| Crystal | Symmetry | Functional | Formation energy [eV/atom] |
|---|---|---|---|
| LuBr<sub>3</sub> | C2/m, No. 12 | r2SCAN+rVV10 | -2.06 |